First-principles data

* intermetallic ScIrBi (space group F-43m), (110) surface plane, 4.5 Å thick film: vdW-DF3-opt1 electronic density of states near the Fermi level (within about 0.2 eV) 1.049 states/eV per atom
* V9Te8 (space group P1): DFT (LDA) (remark: doubtful: the cells may differ in a second way, such as a distortion that only some of them made, so their differences needn't come from the stated change) electronic density of states near the Fermi level (within about 0.4 eV) 0.739 states/eV per atom
* sodium lithium beryllium phosphide (NaLiBe2P2) (space group P-3m1): DFT-PBEsol K0 55 GPa
* Bi2Sb2S3Te3, Pb atom occupying a Bi lattice site in a sheet, site fraction 1/4: PET-OMat-S (machine-learned potential) substitutional energy -0.15 eV